Calculated properties

compound  theory  remark  result
ScN (100)/ScVO$_4$ (110) heterojunction  r2SCAN+rVV10 with HSE06 band edges  -  valence band offset of the film with respect to the substrate 3.73 eV; conduction band offset of the film with respect to the substrate 0.52 eV
Co$_2$FeSi (100)/Cu$_2$HgGeS$_4$ (001) interface  r2SCAN+rVV10 with HSE06 band edges  this method failed a lab check: a barrier's change between two metals on one substrate  electron injection barrier -0.10 eV; hole injection barrier 1.18 eV
WS$_2$ (0001) covered by BaMgF$_4$ (010)  r2SCAN+rVV10  -  W$_{sep}$ 0.31 J/m2; minimum atom–atom distance between film and substrate 2.95 angstrom; interfacial dipole shift -0.21 eV
CuAl (001)/CsH (100) interface  r2SCAN+rVV10 with HSE06 band edges  this method failed a lab check: a barrier's change between two metals on one substrate  electron injection barrier 0.88 eV; hole injection barrier 2.34 eV